First-principles data

Calculations on the reaction Ru(tmm)(CO)3 → Ru(tmm)(CO)2* + CO* (Ru(tmm)(CO)3 = tricarbonyl(trimethylenemethane)ruthenium) at a full inhibitor layer of hexafluoroacetylacetone (enol) (bound by Hhfac → C5HO2F6* + ½ H2; 2.8 per nm²), less one molecule per cell, on bare TiN(100) surface (cell footprint 1.78 nm², gas pressure set to 10 Pa) with transition-state theory on rev-vdW-DF2//r2SCAN+rVV10 (remark: not checked against measurements; its electronic state is in doubt; the inhibitors move aside, over an unknown barrier; with estimated vibrations) yield an Arrhenius E_a of the reaction from the adsorbed state at 250 °C of 1.53 eV, a log10 of the first-order rate constant for reaction of the adsorbed species, in s⁻¹, at 250 °C of -3.5, a common logarithm of the rate coefficient for the reverse process (per second) at 250 °C of 7.9 and a log10 of forward reaction events per site per second at 250 °C, disregarding the reverse reaction of -13.9.